{"compound": "Mn2MoGa", "space_group": "P4/mmm", "method": "r²SCAN", "unscreened intraband plasma energy [eV]": 3.79, "unscreened plasma energy (minimum over polarisation directions) [eV]": 3.69, "lowest plasmon energy [eV]": 15.68, "absorptance averaged over the solar spectrum in the opaque limit [%]": 47, "daylight transmission at 10 nm thickness [%]": 20, "width of the photon-energy range with hyperbolic dispersion [eV]": 0.00}
{"compound": "Sc3Pd", "space_group": "Pnma", "method": "r²SCAN", "unscreened intraband plasma energy [eV]": 1.96, "unscreened plasma energy (minimum over polarisation directions) [eV]": 1.82, "lowest plasmon energy [eV]": 12.16, "−ε′/ε″ (633 nm)": 0.15, "absorptance averaged over the solar spectrum in the opaque limit [%]": 46, "daylight transmission at 10 nm thickness [%]": 29}
{"compound": "La2Cu4InGe3", "space_group": "P-4m2", "method": "r²SCAN", "R(450 nm) [%]": 47, "R(550 nm) [%]": 50, "R(633 nm) [%]": 50, "R(650 nm) [%]": 49}
{"compound": "LaAgZn", "space_group": "C2/m", "method": "r²SCAN", "stiffness coefficient c11 [GPa]": 77.0, "stiffness coefficient c12 [GPa]": 45.5, "stiffness coefficient c13 [GPa]": 46.5, "stiffness coefficient c22 [GPa]": 108, "stiffness coefficient c23 [GPa]": 51.1, "stiffness coefficient c33 [GPa]": 65.9}
{"compound": "Tl3MnSn2Te6", "space_group": "C2/m", "method": "r2SCAN+rVV10", "N(EF) with SOC [per eV per atom]": 0.50}
{"compound": "TaNi4Pd", "space_group": "F-43m", "method": "r²SCAN", "Ni-site μ_spin magnitude (incl. SOC) [μ_B]": 0.28, "net spin magnetic moment including spin–orbit interaction [μB per formula unit]": 0.91}
{"compound": "Ti6Rh5Pd", "space_group": "Immm", "method": "r²SCAN", "electronic density of states at the Fermi level N(EF) [per eV per atom]": 0.97}
{"compound": "Cu3Fe4CmO12", "space_group": "Im-3", "method": "r2SCAN+U", "average Cu Bader charge [e]": 1.28, "average Fe Bader charge [e]": 1.93, "mean net atomic charge of curium from Bader analysis [e]": 2.16, "average O Bader charge [e]": -1.14}
{"compound": "ZnSiAs2", "space_group": "R3m", "method": "r²SCAN", "remark": "metallic, and in good metals electrons carry most of the heat", "ratio of bulk modulus to shear modulus": 1.92, "longitudinal sound velocity [km s⁻¹]": 5.04, "shear wave velocity [km s⁻¹]": 2.79, "average sound velocity [km s⁻¹]": 3.11, "characteristic Debye temperature Θ [K]": 332, "minimum phonon thermal conductivity [W/(m K)]": 0.76, "observed": "ZnSiAs2 (chalcopyrite, I-42d): Debye temperature = 347 K (calorimetric, 0 K value, low-temperature specific heat)"}
{"compound": "PrCr2Si2C", "space_group": "P4/mmm", "method": "r²SCAN", "average Pr Bader charge [e]": 1.53, "average Cr Bader charge [e]": 0.79, "average Si Bader charge [e]": -0.83, "average C Bader charge [e]": -1.46}
{"compound": "Nb3C2", "space_group": "Fddd", "method": "r²SCAN", "optical absorption per unit volume of a small spherical particle in water between 400 and 700 nm [μm²/μm³]": 12, "optical absorption per unit volume of a small spherical particle in water between 700 and 1350 nm [μm²/μm³]": 4.9}
{"compound": "Ti3Mn2Pt", "space_group": "P4/mmm", "method": "r²SCAN", "stiffness coefficient c11 [GPa]": 348, "stiffness coefficient c12 [GPa]": 126, "stiffness coefficient c13 [GPa]": 124, "stiffness coefficient c33 [GPa]": 365, "stiffness coefficient c44 [GPa]": 60.6, "stiffness coefficient c66 [GPa]": 82.7}